CsBa₃Ir₆O₁₉ (space group R3); DFT (r2SCAN); incompressibility: 118 GPa
CaCo₂Si₂ (space group I4/mmm), spin-unpolarized; DFT (r2SCAN); V/N: 14.8 A^3/atom
Pt₂SnBi (space group P6̄m2); r2SCAN+rVV10; incompressibility: 135 GPa
NaHf5Ti2Si7Te7 (space group C2/c); DFT (r2SCAN); mass per unit volume: 6.49 g/cm³; energy relative to the most stable decomposition products: 44 meV/atom; crystal binding energy relative to isolated atoms: 4.90 eV per atom; DOS at EF: 0.28 per eV per atom
Ti₅S₂ (space group I4/mmm); r2SCAN+rVV10; mass per unit volume: 4.38 g/cm³; energy relative to the most stable decomposition products: 168 meV/atom; crystal binding energy relative to isolated atoms: 5.30 eV per atom; DOS at EF: 0.43 per eV per atom
YbAgGa2 (space group Pnma), (210) surface; RPBE; E_ads(H) from RPBE: -0.15 eV
MgPt₂Al₂(001) surface (space group I4/mmm), slab: large; DFT (r2SCAN); CO adsorption energy using the regularized-restored SCAN (r²SCAN) functional: -1.40 eV
magnesium oxide (MgO) (space group P6₃/mmc); DFT (r2SCAN); shear modulus μ: 97.6 GPa; elastic modulus: 245 GPa [measured: MgO (Fm-3m): shear modulus = 131 GPa, Young's modulus = 310 GPa (ceramic, typical value)]